{"compound": "KBe2(BO3)F2", "space_group": "R-3c", "system": "at 300 K", "method": "DFT (r2SCAN)", "wavenumber below which vibrational modes carry 50% of the heat current [cm^-1]": 267}
{"compound": "alpha-gallium phosphate", "system": "T = 600 K", "method": "DFT (r2SCAN)", "wavenumber below which vibrational modes carry 50% of the heat current [cm^-1]": 52}